bare 4H-SiC(11-20), Si atom (in Cl3Si; bonded to 3 Cl, and to C of the surface) of reacted SiCl4 (split into Cl3Si (on C and Si) and Cl (on Si)), coverage 0.93 per nm² / r2SCAN ΔSCF on r2SCAN+rVV10 geometries (remark: not checked against measurements; other products may be lower; less sure, as electrons probably drifted into a level that the hole pulls down) / EB(Si 2p3/2) − EB(Si 2p3/2 of Si bonded to 4 Cl in gas-phase SiCl4): -1.55 eV / final-state term of ΔBE(Si 2p3/2) vs. gas-phase SiCl4 (reference Si bonded to 4 Cl): -1.83 eV
hydroxylated m-HfO2(-111) slab with 2.3 singly coordinated and 2.3 bridge-bonded OH groups per nm² of surface, Si atom (in C3H9Si; bonded to 3 C, and to O of the surface) of reacted SiMe3F (split into C3H9Si (on O) and F (on Hf)), at a coverage of 0.76/nm² / r2SCAN ΔSCF on r2SCAN+rVV10 geometries (remark: not checked against measurements; other products may be lower) / core-level Si 2p3/2 binding-energy shift (relative to Si bonded to F and 3 C in gaseous SiMe3F): -0.59 eV / initial-state part of the Si 2p3/2 shift (relative to Si bonded to F and 3 C in gaseous SiMe3F): 0.64 eV / final-state (screening) part of the Si 2p3/2 shift (relative to Si bonded to F and 3 C in gaseous SiMe3F): -1.23 eV
ZnO(0001) (wurtzite, hydroxylated, 5.6 bridging OH/nm²), Si atom (bonded to 4 F, and to O of the surface) of intact adsorbed SiF4, at a coverage of 0.92/nm² / HSE06 ΔSCF on r2SCAN+rVV10 geometries (remark: not checked against measurements; the slab has an unscreened polarization field; a bond of the surface opens) / EB(Si 2p3/2) − EB(Si 2p3/2 of Si bonded to 4 F in gas-phase SiF4): -4.65 eV
AlN(10-10) with 1 ML of NH2 on Al and 1 ML of H on N (1 ML = one per top-layer atom of that element), Si atom (in SiH3; bonded to 3 H, and to N of the surface) of the adsorbed product of the step N-H* + SiH3(NiPr2) → N-SiH3* + HNiPr2, at a coverage of 1.08/nm² / PBEsol ΔSCF on r2SCAN+rVV10 geometries (remark: not checked against measurements; the product may have lower forms) / Si 2p3/2 core-level shift with respect to gaseous SiH3(NiPr2) (its Si bound to 3 H and N): -1.39 eV
bare cubic TaN(100), distorted, Si atom (bonded to H and 3 C) of intact adsorbed SiHMe3, coverage 0.65 per nm² / RPBE ΔSCF on r2SCAN+rVV10 geometries (remark: not checked against measurements; the thin slab distorts; the surface is metastable, as it has a lower form; the slab is probably too thin, so it may be 0.4 eV off; at best metastable, as a reacted form is lower; the hole is probably overscreened in this small cell) / core-level Si 2p3/2 binding-energy shift (relative to Si bonded to H and 3 C in gaseous SiHMe3, after adding the adsorbate-free surface's work function): -1.02 eV
pristine β-Ga2O3(010), Si atom (in H8NSi3; bonded to 3 H and N; Si-N 1.78 Å) of reacted trisilylamine (split into H8NSi3 (on Ga and O) and H (on Ga)), at a coverage of 0.73/nm² / r2SCAN ΔSCF on r2SCAN+rVV10 geometries (remark: not checked against measurements; the surface is metastable, as it has a lower form; other products may be lower) / Si 2p3/2 core-level shift with respect to gaseous SiH3(NSi2H6) (its Si bound to 3 H and N): 0.77 eV / ground-state (initial-state) contribution to the Si 2p3/2 CLS relative to Si bonded to 3 H and N in gas-phase SiH3(NSi2H6): 2.14 eV / final-state (screening) contribution to the Si 2p3/2 core-level shift relative to Si bonded to 3 H and N in gaseous SiH3(NSi2H6): -1.37 eV
hydroxyl-terminated α-Al2O3(0001) at a bridging OH coverage of 15.3 nm⁻², Si atom (in a molecule with no bond to the surface; bonded to N and 3 C) of intact adsorbed SiMe3(NEt2), at a coverage of 0.73/nm² / r2SCAN ΔSCF on r2SCAN+rVV10 geometries (remark: not checked against measurements) / core-level Si 2p3/2 binding-energy shift (relative to Si bonded to N and 3 C in gaseous SiMe3(NEt2)): -0.61 eV / initial-state part of the Si 2p3/2 shift (relative to Si bonded to N and 3 C in gaseous SiMe3(NEt2)): 0.16 eV / final-state (screening) part of the Si 2p3/2 shift (relative to Si bonded to N and 3 C in gaseous SiMe3(NEt2)): -0.77 eV
SiO2(101) (α-cristobalite, single SiOH: 4.9 nm⁻²), Si atom (in Cl2HO3Si; bonded to O and 2 Cl, and to O of the surface) of the adsorbed product of the step O-SiHCl2* + O3 → O-SiCl2(OOOH)* (earlier: SiHCl3 binds at O-H and loses Cl as HCl), at a coverage of 0.61/nm² / r2SCAN ΔSCF on r2SCAN+rVV10 geometries (remark: not checked against measurements; the product may have lower forms) / Si 2p3/2 core-electron binding energy shift (ΔCEBE) from Si attached to H and 3 Cl in gaseous SiHCl3: -0.40 eV / initial-state Si 2p3/2 core-level shift vs. Si bonded to H and 3 Cl in gas-phase SiHCl3: 0.15 eV / final-state component of the Si 2p3/2 core-level shift (CLS) vs. Si bonded to H and 3 Cl in gas-phase SiHCl3: -0.55 eV
fluorinated monoclinic ZrO2(001), with 7.5 bridging F per nm², Si atom (in C3H9Si; bonded to 3 C, and to O of the surface) of reacted SiMe3Cl (split into C3H9Si (on O) and Cl (on Zr)), coverage 0.93 per nm² / HSE06 ΔSCF on r2SCAN+rVV10 geometries (remark: not checked against measurements; other products may be lower) / Si 2p3/2 photoelectron line shift in binding energy, with Si coordinated to 3 C and one Cl in TMCS vapor set to zero: -0.66 eV
O-precovered Ru(0001) (0.25 ML, hcp sites, 2×2), Si atom (in C8H20N2Si; bonded to 2 N, and to O and Ru of the surface) of reacted SiH2(NHtBu)2 (split into C8H20N2Si (on O and Ru) and 2 × H (on Ru)), at a coverage of 0.57/nm² / RPBE ΔSCF on r2SCAN+rVV10 geometries (remark: not checked against measurements; other products may be lower) / core-level Si 2p3/2 binding-energy shift (relative to Si bonded to 2 H and 2 N in gaseous SiH2(NHtBu)2, after adding the adsorbate-free surface's work function): -0.61 eV